DFT results

compound  system  theory  shortest Al-Al distance within the cluster [Å]  shortest distance to a surface C atom [Å]  net Bader charge on the cluster [e]  net Hirshfeld spin moment on the cluster [μB]  adhesion energy against the free cluster frozen in this shape (positive if bound) [eV]
Al_6 on clean TiC(100)  lowest flat-lying form  r2SCAN+rVV10  2.64  2.00  3.48  0.0  12.25